According to MS1, BaMg2O3 in Immm has a calculated widest gap near the Fermi level of 3.719 eV and a calculated gap between filled and empty levels of 3.719 eV.
According to optB88-vdW, HfGaAl(001) in P4/nmm (14.0 Å thick film) has a work function of 4.31 eV.
According to PBEsol+DMFT, the (11-20) surface of W2MoSiC4 in P3m1 (4.7 Å film) has a largest lasting moment of a d shell in the paramagnet of 0.053 μB and a largest instantaneous moment of a d shell of 1.731 μB.
According to r2SCAN+rVV10, a neutral titanium vacancy (V_Ti) in MgHfTi2O7 in C2 (33-atom host supercell) (remark: doubtful) has a calculated widest gap near the Fermi level of 1.836 eV.
According to HSEsol, a (100)-oriented surface of PuOBr (plutonium(III) oxybromide) in P4/nmm (10.1 Å thick film) (remark: doubtful) has an electron affinity of 2.05 eV.
At the DFT-r2SCAN level, Pt5Zn4Ga(110) in P4/mmm (8.0 Å thick film) shows a surface energy of 1.63 J/m².
At the DFT-PBEsol level, a neutral scandium vacancy (V_Sc) (site 3 of 4) in ordered Sc0.625Al0.375N in P4mm (32-atom cell, μi = μi(pure element)) shows a formation energy of 9.26 eV.
At the optPBE-vdW level, a neutral Mg interstitial in Mg2La3Ga9 in C2/m (28-atom cell, from the pure elements) (remark: doubtful: it includes the strain energy of another functional's geometry) shows a formation energy of 0.82 eV.
According to r2SCAN+rVV10, the (100) surface of FeCo5Ni2 in I4/mmm (8.7 Å film) has a density of states within about 0.2 eV of the Fermi level of 0.899 states/eV per atom, a spin polarisation near the Fermi level of -65.78 % and a largest spin moment on one atom of 3.166 μB.
According to LAK, RhSn4 in C2/m has a density of states within about 0.4 eV of the Fermi level of 0.340 states/eV per atom.
According to HSE12, B1 gallium mononitride(110) (7.5 Å thick film) has a calculated smallest direct gap of 0.792 eV. Measurements on bulk GaN (P63mc) find a band gap of 3.5 eV (bulk).
According to DFT-PBEsol, Sc2Ni3Si(10-10) in P63/mmc (12.8 Å thick film) has a work function of 3.67 eV.
According to DFT-r2SCAN, GdNiAl in P-62m has a transverse speed of sound in a polycrystal of 2.246 km/s and an elastic Debye temperature of 284.2 K.
According to PBEsol+U+SOC, tetragonal rutile tin(IV) oxide has a calculated widest gap near the Fermi level of 0.999 eV and a calculated gap between filled and empty levels of 0.999 eV. As measured, it has a band gap of 3.5 eV (rutile).
At the rev-vdW-DF2 level, an ultrathin sheet of Lu2SnCl2 in P-3m1 (1L nanosheet) shows a cleavage energy of 0.21 J/m².
According to PET-MAD-S 1.6 (machine-learned potential), ordered Hf2.5Zr0.5Se4 in P1 has a bulk modulus of 86 GPa.
According to DFT-r2SCAN, Te substituting for Se (site 2 of 2) in Hg4SSe3 in Pmn21 (1 in 12) has a substitution energy of 0.19 eV.
According to PET-OMAD-S (machine-learned potential), Ti2TaGe6(001) in C222 (6.7 Å thick film) has a surface energy of 1.54 J/m².
At the MS2 level, a neutral Ga vacancy (site 2 of 2) in InGa2AlP4 in P1 (48-atom cell, from the pure elements) (remark: doubtful: it includes the strain energy of another functional's geometry) shows a formation energy of 4.87 eV.
According to r2SCAN+SOC, LaCuRhGe2 in I-4m2 (remark: doubtful: it includes the strain energy of another functional's geometry) has a formation energy of -0.71 eV per atom.
At the DFT-HSE06 level, CaLaAgTe3(010) in P21/m (8.7 Å thick film) shows an ionization energy of 5.26 eV.
At the DFT-r2SCAN level, K substituting for Ba in NaBa4B3N6 in Im-3m (1 in 16) (remark: doubtful: the moment doesn't fit the electron count, so bands are partly filled on this k-mesh) shows a net spin moment of the cell of 0.684 μB and a largest spin moment on one atom of 0.018 μB.
According to DFT-HSE06, substitutional palladium on the silicon site (Pd_Si) in 1T-silicon ditelluride (1 of 9 replaced) (remark: doubtful: it includes the strain energy of another functional's geometry) has a substitution energy of -1.76 eV.
According to SevenNet-0+D3(BJ) (machine-learned potential), Na5HCl3F in Cm has a formation energy of -1.75 eV per atom.
At the SCAN+rVV10 level, a neutral yttrium antisite on the indium site (Y_In) (site 3 of 3) in ordered YSc1.5In1.5N4 in P-4m2 (32-atom cell, μi = μi(pure element)) (remark: doubtful: it includes the strain energy of another functional's geometry) shows a formation energy of -4.32 eV.
At the DFT-PBEsol level, substitutional tantalum on the germanium site (Ta_Ge) in Ge2N2O in Cm (1 of 12 replaced) (remark: doubtful: it relaxed to a cell whose proportions differ from the given one's by over 8%) shows a substitution energy of -0.52 eV.
At the r2SCAN+rVV10+SOC level, CsAuC2(110) in P4/mmm (10.0 Å thick film) shows an electron affinity of 2.79 eV.
At the DFT-HSE06 level, Cs2MgSi in Cmcm shows a shear modulus (Hill average) of 5.16 GPa, a Young's modulus (Hill average) of 13.61 GPa, a Poisson's ratio (Hill average) of 0.318, a longitudinal speed of sound in a polycrystal of 2.494 km/s, a transverse speed of sound in a polycrystal of 1.289 km/s and an elastic Debye temperature of 123.1 K.
At the DFT-PBEsol level, Sc2HfIn3(101) in P4/mmm (6.1 Å thick film) shows a work function of 3.69 eV.
At the SCAN+rVV10 level, a neutral Y-on-Li antisite (site 2 of 2) in Li2YScSe4 in P2/m (32-atom cell, from the pure elements) (remark: doubtful: it includes the strain energy of another functional's geometry) shows a formation energy of -0.58 eV.
According to MS-PBEl, Ti2NbAl3 in Cmmm (remark: doubtful: it includes the strain energy of another functional's geometry) has a formation energy of -0.40 eV per atom.
According to PBEsol+DMFT, Sc8MnFeAl6 in I4/mmm has a largest lasting moment of a d shell in the paramagnet of 2.913 μB and a largest instantaneous moment of a d shell of 3.208 μB.